Simulation summary

compound & space group & method & remark & mixing enthalpy with respect to F-43m MnRhSb and F-43m MnAuSb [meV atom⁻¹] \\
\hline
Mn2RhAuSb2 & P-4m2 & LDA & doubtful: it includes the strain energy of another functional's geometry & -41.85 \\